Calculated properties

C14H9IN2 (space group P-1)
functional: r2SCAN+rVV10
⟨q_Bader⟩(C): 0.13 e
⟨q_Bader⟩(H): 0.08 e
⟨q_Bader⟩(N): -1.29 e
⟨q_Bader⟩(I): 0.13 e

In3Na4SbSe8 (space group R-3m)
functional: r2SCAN+rVV10
⟨q_Bader⟩(Na): 0.85 e
⟨q_Bader⟩(In): 1.27 e
⟨q_Bader⟩(Sb): 1.09 e
⟨q_Bader⟩(Se): -1.04 e

In3AuY3Ge2 (space group P-62m)
functional: r2SCAN
⟨q_Bader⟩(Y): 1.60 e
⟨q_Bader⟩(Au): -1.43 e
⟨q_Bader⟩(In): -0.11 e
⟨q_Bader⟩(Ge): -1.52 e

ZnPd6Mn (space group P4/mmm)
functional: r2SCAN
⟨q_Bader⟩(Mn): 0.98 e
⟨q_Bader⟩(Pd): -0.26 e
⟨q_Bader⟩(Zn): 0.57 e